Computed values

crystal	symmetry	functional	remark	energy of mixing ΔE_mix (reference states: InGa2AlP4 and SbGa2AlP4, both in space group Amm2) [meV per atom]
In2SbGa6Al3P12	C2	PET-OMAD-S (machine-learned potential)	doubtful: the cell and its end members may not have kept one structure	3.044